Simulation summary

formula, symmetry, case, functional, remark, result
gallium(III) nitride, -, "substitutional copper on the gallium site, charge +1, spin 3/2, about C3v symmetry, nucleus: Ga with 4 N at 1.94 to 1.96 Å, 5.2 Å from the atom with the most spin", r²SCAN on HSE06 geometries, -, ⁶⁹Ga nuclear quadrupole coupling eQV_zz/h 5.30 MHz; spin-up minus spin-down electron count in the atom's Voronoi cell -0.001 electrons
β-gallia, No. 12, "complex formed by a missing oxygen atom and substitutional nitrogen on the oxygen site, charge +2, spin 1/2, on the O site with 4 Ga at a mean 2.01 Å and the O site with 3 Ga at a mean 1.87 Å, about C1 symmetry, nucleus: Ga with 3 O at 1.84 to 1.87 Å and 1 N at 1.89 Å, 1.89 Å from the atom with the most spin", PBEsol on HSE06 geometries, -, ⁶⁹Ga nuclear quadrupole coupling eQV_zz/h 13.3 MHz; spin-up minus spin-down electron count in the atom's Voronoi cell 0.001 electrons
monoclinic indium gallium zinc oxide, No. 10, "complex formed by a missing zinc atom and substitutional silicon on the gallium site, Ga and Zn ordered in rows, charge 0, spin 1/2, about C1 symmetry, nucleus: Ga with 5 O at 1.87 to 2.18 Å, 1.89 Å from the atom with the most spin", HSE06, this charge is never the stable one, ⁶⁹Ga nuclear quadrupole coupling eQV_zz/h -11.4 MHz; ηQ 0.26; spin-up minus spin-down electron count in the atom's Voronoi cell -0.009 electrons; l = 0 projected spin population in the atom's PAW sphere -0.006 electrons; PAW-sphere p spin population of the atom -0.010 electrons; d-orbital spin population in the atom's PAW sphere 0.002 electrons